Calculated properties

Compound & Symmetry & Case & Method & Remark & Result \\
\hline
alpha-Al2O3 & R-3c & Li on Al's site, net spin 2 μB at charge +2 and 1 μB at charge +1 & HSE06 & such energies were too low in their lab check & classical (Franck-Condon) emission energy for radiative electron capture at charge +2 6.43 eV; vertical optical ionization energy, hole to the valence band, initial charge state +2 1.68 eV \\
amorphous Ga-Zn-O with Ga:Zn = 1:2 & - & Ga atom (neighbours O at 1.85, 1.87 and 1.88 Å; H at 1.65 Å; nearest metal Zn at 2.97 Å; 1.65 Å from the defect) at an O vacancy holding two H (charge +2; as one H on metal and a hydroxyl; the missing O was bonded to 1 Ga and 3 Zn; nearest metals Ga at 1.7 Å, Zn at 2.1 Å, Zn at 2.3 Å, Zn at 2.9 Å and Ga at 3.4 Å) & LAK on r2SCAN geometries & such values missed their lab check; a learned potential made the glass & NQCC C_Q for Ga-71 -11.7 MHz; η (EFG) 0.62 \\
amorphous In-Ga-Zn-O (In:Ga:Zn = 1:2:1) & - & O atom (bonded to 1 In, 1 Ga and 1 Zn at 1.81 to 2.11 Å) (the lower in coupling of 2 such), melt-quench model no. 7, without defects & LAK on r2SCAN geometries & such values missed their lab check; a learned potential made the glass & C_Q(¹⁷O) -3.41 MHz \\
Be-Hf co-doped wurtzite GaN with 12.5% Be and 12.5% Hf on the cation sites & - & 0 GPa, one Ga$_{36}$Be$_{6}$Hf$_{6}$N$_{48}$ quasirandom supercell, spatially uniform +P to −P switching through P6_3/mmc & PBEsol & the same calculation in r2SCAN+rVV10 missed its lab check; real films switch at far lower fields & intrinsic switching field from the maximum slope of the energy path, forward 25.8 MV/cm; backward-switching intrinsic E$_{c}$, from the steepest gradient of the energy–polarization path 25.7 MV/cm \\
F_O in amorphous Ga-Zn oxide (Ga:Zn = 1:1) & - & - & HISS & a learned potential made the glass; not checked against measurements & standard deviation over sites of the Fermi level, counted upwards from the conduction band minimum, at which the ion takes two electrons and parts into a neutral O vacancy and a distant ion (charge +1) 0.30 eV \\
α-cristobalite SiO$_{2}$ (101) with silanol number α$_{OH}$ = 4.9 nm⁻² (single silanols) & - & surface O atom (bonded to Si, and to Mn of the adsorbate; 0.4 Å below the adsorbate-free surface's top heavy atom) beside the adsorbed product of the step O-Mn(EtCp)* + HCOOH → O-Mn(O2CH)* + EtCpH (earlier: Mn(EtCp)2 binds at O-H and loses EtCp as EtCpH), surface concentration Γ = 0.61 nm⁻² & r2SCAN+rVV10 & the product may have lower forms & O–Si bond length 1.58 angstrom; distance from surface O to the bonded Mn atom of the adsorbate 1.89 angstrom \\
SiC & No. 216 & Ga_Si at the Si core of the 30° Shockley partial dislocation, Burgers vector 1/6⟨112⟩, line along ⟨110⟩, glide plane (111), core structure: glide set, with its core atoms paired along the line, one defect per 12.3 Å of line & r2SCAN & not checked against measurements & ε(+1/-1) − E$_{VBM}$,bulk at the core 1.13 eV; charge transition level ε(0/-1) in the bulk, relative to the VBM 0.17 eV \\
polar o-phase (Pca21) HfO$_{2}$ (101) film with 10 layers of metal ions and vacuum on both sides & - & bulk polarization along c, pristine surfaces & r2SCAN+rVV10 & this method missed its lab check; it may have no barrier to the lower form; only metastable & expansion (+) or contraction (−) of the 1–2 cation layer spacing relative to bulk (numbering starts at the face the polarization points toward) -25.0 %; expansion (+) or contraction (−) of the 2–3 cation layer spacing relative to bulk (numbering starts at the face the polarization points toward) 11.7 %; expansion (+) or contraction (−) of the 3–4 cation layer spacing relative to bulk (numbering starts at the face the polarization points toward) -2.9 %; expansion (+) or contraction (−) of the 4–5 cation layer spacing relative to bulk (numbering starts at the face the polarization points toward) 2.0 %; expansion (+) or contraction (−) of the 5–6 cation layer spacing relative to bulk (numbering starts at the face the polarization points toward) 1.3 %; expansion (+) or contraction (−) of the 6–7 cation layer spacing relative to bulk (numbering starts at the face the polarization points toward) 0.7 % \\
zinc-blende GaP & - & pair made of a Si substitutional on Ga and a missing P atom, charge -1, spin 1/2, about C1 symmetry, nucleus: P with 4 Ga at 2.35 to 2.40 Å, 2.4 Å from the atom with the most spin, mean of 2 alike & HSE06 & a lower, rearranged state exists; the isotropic part lacks core polarization & ³¹P isotropic hyperfine interaction a$_{iso}$ 100 MHz; anisotropic part of the ³¹P hyperfine tensor, (A∥ − a$_{iso}$)/2 12.0 MHz \\
m-ZrO$_{2}$ & - & pair made of a Ca substitutional on Zr and a H interstitial defect, charge 0, spin 1/2, about C1 symmetry, nucleus: O with 1 H at 1.83 Å, 2 Zr at 2.02 to 2.09 Å and 1 Ca at 2.25 Å, 2.77 Å from the atom with the most spin & HSE06 & this charge is never the stable one & spin-up minus spin-down p occupation in the atom's PAW sphere 0.015 electrons \\
HfZrO$_{4}$ & No. 7 & N interstitial defect, net magnetization 1 μB (q = +4), 0 μB (q = +3), metastable geometry for q = +3 & HSE06 + one-dimensional multiphonon theory & one charge is never the lowest (negative U); an unsure charge correction; the host also self-traps holes; the repulsion is overstated; such values missed their lab check badly, and real capture can be far faster & direct multiphonon hole capture cross-section at 300 K, charge state +3 1.5e-23 cm²; direct multiphonon hole capture cross-section at 450 K, charge state +3 3.4e-22 cm²; nonradiative hole capture coefficient at 300 K, direct multiphonon emission, for a centre initially in charge state +3 1.1e-16 cm³/s; activation energy of the hole capture cross section near 300 K for charge state +3 0.22 eV \\
amorphous In-Ga oxide (In:Ga = 1:1) & - & O atom (bonded to 2 In and 1 Ga; 3.49 Å from the defect) at an O vacancy holding two H (charge +2; as one H on metal and a hydroxyl; the missing O was bonded to 3 Ga; nearest metals Ga at 1.9 Å, Ga at 2.0 Å, Ga at 2.4 Å, In at 3.3 Å and Ga at 3.3 Å) & r2SCAN & such values missed their lab check; a learned potential made the glass & C_Q(¹⁷O) 4.68 MHz; η (EFG) 0.23 \\
reaction Hf(N(CH3)2)2(NH3)(Cp)* → Hf(N(CH3)2)(NH3)(Cp)* + N(CH3)2* on Hf/N-terminated HfN(100) & - & - & rev-vdW-DF2 & this method missed its lab check; the barrier may be too low, as DFT didn't follow the whole path & activation barrier relative to the adsorbed reactant 0.84 eV \\
monoclinic Ga$_{2}$O$_{3}$ & - & pair made of a Mg substitutional on Ga and a N substitutional on O, charge +3, spin 1/2, on the O site with 3 Ga at a mean 1.91 Å and the Ga site with 6 O at a mean 2.00 Å, about C1 symmetry, nucleus: Ga with 3 O at 1.78 to 1.81 Å and 1 N at 2.17 Å, 2.17 Å from the atom with the most spin & HSE06 & the isotropic part lacks core polarization & principal value of A(⁶⁹Ga) closest to zero -22.3 MHz; intermediate-magnitude principal value of the ⁶⁹Ga hyperfine tensor -31.3 MHz; largest-magnitude principal value of the ⁶⁹Ga hyperfine tensor -34.3 MHz \\
amorphous In-Ga oxide (In:Ga = 2:1) & - & O atom (bonded to 3 In and 1 Ga; 2.84 Å from the defect) at an O vacancy holding one H (charge -1; as H on metal; the missing O was bonded to 2 In and 1 Ga; nearest metals Ga at 1.9 Å, In at 2.1 Å, In at 2.3 Å, In at 3.2 Å and Ga at 3.3 Å) & LAK on r2SCAN geometries & such values missed their lab check; a learned potential made the glass; metals trap two of the electrons, and in HSE06 such forms are almost never as stable as charge +1 & C_Q(¹⁷O) -0.97 MHz \\
lone Pb ad-atom directly on InP(110), with no layer in between & - & - & PBEsol & the same calculation in r2SCAN+rVV10 missed its lab check on barriers & activation energy for adatom hopping along the easiest direction 0.470 eV; ΔE$_{hop}$, second easiest direction 0.946 eV \\
N-on-Si substitutional center near the interface of SiO$_{2}$ with the polar basal planes of 4H-SiC & - & site bound to 4 C in 4H-SiC, 0.6 Å from interface 2, where its (000$\bar{1}$) carbon face meets SiO$_{2}$ & HSE06 & one site in one model; its depth differs with its charge; this method missed its lab check & isotropic 14N hyperfine parameter at the most spin-polarized atom in charge state +2 32.9 MHz \\
the reaction Rh(CH2CHCH2)(CO)2* → Rh(CH2CHCH)(CO)2* + H* on Al/Rh-terminated RhAl(110) precovered with 5.9 CH3 per nm² & - & 1.01 nm² cell & optB88-vdW//rev-vdW-DF2 & the same calculation in rev-vdW-DF2 missed its lab check on clean surfaces' barriers; the barrier may be too high, as the path starts above the reactants' lowest state; the layer rearranges into a higher form than its reference, and a lower one may exist & activation barrier relative to the adsorbed reactant 1.77 eV; E$_{TS}$ relative to the gas-phase reactant -0.34 eV; change in transition-state energy from the clean surface, with both energies relative to the gas 1.37 eV \\
(30$\bar{3}$1)[1$\bar{2}$10] symmetric tilt grain boundary in hcp Ru & - & pulled along its normal at 0 K with the lateral lattice held, 60-site bicrystal 2.7 Å across at its narrowest with boundaries 12 Å apart, 450 eV cutoff, strain counted from the clean bicrystal's length & r2SCAN & a lower structure of the boundary may exist; the cell's two boundaries interact; not fully relaxed & maximum void radius under 15% tensile strain, atomic radii not subtracted 3.0 angstrom; largest lateral slip between neighbouring atoms at 15% strain 1.6 angstrom \\
an O vacancy with 2 N in place of 2 O beside it near the interface of amorphous HfO2 on amorphous SiO2 & - & 1.2 Å into the amorphous HfO2 from interface 1 & HISS & one site in one model; a metastable level in HSE06; a nearby site is lower; a lower state of another sort isn't counted; the same calculation in HSE06 missed its lab check & ε(+1/0) − E$_{VBM}$, a-HfO$_{2}$ 2.25 eV \\
partially Cl-exchanged GaN(10$\bar{1}$0) (1.0 OH per nm² replaced by Cl), originally with one OH on each top Ga and one H on each top N & - & reaction OH(surface) + HCl(g) → Cl(surface) + H2O(g), periodic surface cell, 0.99 nm² in area & r2SCAN+rVV10 & not checked against measurements & coverage-averaged reaction energy, 0 → this coverage -0.57 eV \\
ZB GaAs & - & pair made of a Ga-on-As antisite and a Si substitutional on As, charge 0, spin 1/2, about C1 symmetry, nucleus: As with 4 Ga at 2.46 to 2.48 Å, 3.82 Å from the atom with the most spin & PBEsol on HSE06 geometries & sensitive to the k-mesh; the isotropic part lacks core polarization; in a test radical the isotropic part was over 25% off the all-electron value & ⁷⁵As isotropic hyperfine coupling constant a$_{iso}$ 21.8 MHz; b(⁷⁵As) (anisotropic hf term, A∥ = a + 2b) 12.2 MHz \\
amorphous In-Ga-Zn-O (In:Ga:Zn = 1:3:6) & - & O atom (neighbours Ga at 1.89 Å (which has 3 O), Zn at 1.96 Å (4 O), Zn at 2.10 Å (4 O), In at 2.20 Å (5 O); H at 2.17 Å; 1.71 Å from the defect) at an O vacancy holding one H (charge 0; as H on metal; the missing O was bonded to 1 In, 2 Ga and 1 Zn; nearest metals Zn at 1.7 Å, Ga at 1.9 Å, Ga at 2.3 Å, In at 2.7 Å and Ga at 3.2 Å) & LAK on r2SCAN geometries & a learned potential made the glass; it may ionize in a larger cell; this form is never the stable one in HSE06 & s-projected atomic spin population (PAW sphere) 0.009 electrons; on-site p spin magnetisation within the PAW radius 0.067 electrons \\
BSG (Si$_{30}$B$_{8}$O$_{72}$, B:Si = 4:15) & - & one NH3 molecule, at one cell's bottleneck, in a ring of 7 Si and 7 O atoms, centred 1.85 Å from the nearest atom of the undisturbed glass, closest contact H to O 2.01 Å, at the transition state & r2SCAN+rVV10 & the glass is a bond-switching model; a lower path may be missing & overall charge on the molecule by Bader partitioning 0.02 e; maximum bond length in the molecule 1.019 angstrom; displacement of the most displaced atom of the amorphous host 1.26 angstrom; host strain energy 0.77 eV \\